First-principles data

Formula  Symmetry  System  Functional  Remark  Result
molybdenum  #229  step along [1-10] on the (110) surface, unreconstructed, one layer high, from the vicinal (7 7 -2) surface with terraces 10.9 Å wide  r2SCAN+rVV10 on rescaled PBEsol geometries  this method missed its lab check  step formation energy E_step per unit cell along the step 876 meV; E_step per unit length 196.8 meV/Å
(001) SnF4 surface  -  reaction Sn* + 4 F* + 3 Hhfac(g) → Sn vacancy + SnF(hfac)3(g) + 3 HF(g) at a top Sn atom (originally bonded to 6 F), 1.65 nm² cell  HSE06-D3(BJ)//r2SCAN+rVV10  r2SCAN+rVV10 missed its lab check on which materials etch  overall reaction energy per atom removed 3.72 eV